First-principles data

Compound & Case & Method & Remark & ΔBE(In 3d) relative to the In mean in the defect-free film [eV] \\
\hline
InGaZnO4 (amorphous, low density, 4.75 g/cm³) & In atom (neighbours O at 2.13, 2.14, 2.17 and 2.33 Å; H at 1.74 Å; nearest metal Zn at 2.87 Å; 1.74 Å from the defect) at interstitial H (charge -1; as H on metal; nearest metals In at 1.7 Å, In at 3.0 Å, Ga at 3.2 Å, In at 3.3 Å and Zn at 3.6 Å) & LAK ΔSCF on r²SCAN geometries & not checked against measurements; a learned potential made the glass; usually not the lowest form at this charge; without the cell's charged background, about 0.2 eV higher per unit of positive charge & -0.36 \\